1. Cs2ThCl4IBr (Cm): r²SCAN volume 38.3 Å³/atom
2. La2Cu2SbP (P-6m2), on the lattice of La2Pt2SbP: revTPSS calculated band gap 0.00 eV
3. Zr6ZnAg (Pm-3): r2SCAN+SOC calculated band gap 0.00 eV
4. tetragonal PbClBr (P4/nmm, no. 129): SCAN calculated smallest direct gap 3.211 eV
5. tetragonal Pt<sub>3</sub>Ti<sub>3</sub>Ge<sub>2</sub>Si (I-4m2, no. 119): PBEsol formation energy -0.93 eV/atom
6. rhombohedral Ge<sub>3</sub>Sn<sub>6</sub>C (R3m, no. 160), at 1.5 GPa: r²SCAN change in volume -2.553 %
7. trigonal In<sub>2</sub>B<sub>6</sub>N<sub>5</sub>P<sub>3</sub> (P3m1, no. 156): MS2 (remark: doubtful: it includes the strain energy of another functional's geometry) formation energy -0.06 eV/atom
8. cubic Ba<sub>4</sub>Te<sub>3</sub>S (Pm-3m, no. 221): LDA (remark: doubtful: it includes the strain energy of another functional's geometry) energy of mixing from BaTe and BaS in the Fm-3m structure 61.11 meV/atom
9. tetragonal Pd<sub>2</sub>TiHf<sub>3</sub> (P4mm, no. 99): HSE12s density of states within about 0.2 eV of the Fermi level 0.574 states/eV per atom, shear modulus (Hill average) 50.51 GPa, Young's modulus (Hill average) 135.4 GPa, elastic constant C11 236.2 GPa, elastic constant C12 75.03 GPa, elastic constant C13 127.3 GPa
10. CdGeSe2 (P4/mmm): SevenNet-0 (machine-learned potential) (remark: without LO-TO splitting) highest zone-center phonon frequency 133 cm-1
11. Ca2LaN2 (R-3m): HSE12 density of states within about 0.2 eV of the Fermi level 0.122 states/eV per atom
12. tetragonal CuNb<sub>5</sub> (P4/mmm, no. 123): PBEsol (remark: without LO-TO splitting) highest zone-center phonon frequency 230 cm-1
13. rhombohedral V<sub>2</sub>SbS (R3m, no. 160): LDA density of states within about 0.2 eV of the Fermi level 1.171 states/eV per atom, mean Fermi velocity 2.345 10⁵ m/s
14. monoclinic ZnCd<sub>3</sub>Se<sub>3</sub>Te (Pm, no. 6): PET-OMat-S (machine-learned potential) lowest optical phonon at the zone centre (negative if imaginary) 34.62 cm⁻¹
15. monoclinic AlCu<sub>3</sub>Sr<sub>2</sub> (Cm, no. 8): PBEsol density 5.197 g/cm³, mean distance to the nearest neighbour 2.735 Å, lattice constant a 10.28 Å, lattice constant b 4.478 Å, lattice constant c 7.384 Å, β of the conventional cell 132.4 °
16. monoclinic GaIn<sub>5</sub>AsPSb<sub>4</sub> (Cm, no. 8), +1% uniaxial strain along [100]: r²SCAN (remark: without LO-TO splitting) highest zone-center phonon frequency 293 cm-1
17. Zr3Bi2 (R-3m): PET-OMat-S (machine-learned potential) lowest optical phonon at the zone centre (negative if imaginary) 49.52 cm⁻¹
18. tetragonal Pb<sub>4</sub>AgNi (P4/mmm, no. 123): r²SCAN (remark: without LO-TO splitting) highest zone-center phonon frequency 121 cm-1
19. monoclinic SnAu<sub>2</sub>BaO<sub>2</sub>Se<sub>2</sub> (C2, no. 5): r²SCAN lowest optical phonon at the zone centre (negative if imaginary) 26.55 cm⁻¹
20. Sc4O4I3Br (Cm): rVV10 (remark: without LO-TO splitting) highest zone-center phonon frequency 557 cm-1
21. tetragonal RuYLa<sub>2</sub>Ca (P4/mmm, no. 123), on the lattice of SrLa2YRu: TM calculated band gap 0.00 eV
22. Cd2HgSe3 (Cc), +1.5% biaxial strain in the (001) plane: r²SCAN volume 29.6 Å³/atom
23. Rb2Ag2ThO4 (C2/m), on the lattice of Rb2Na2ThO4: r²SCAN mean distance to the nearest neighbour 2.338 Å, mean distance from the Ag site to its 4 nearest neighbours 2.470 Å
24. orthorhombic ZrGe (Cmcm, no. 63), +3% biaxial strain in the (001) plane: PBEsol volume 18.9 Å³/atom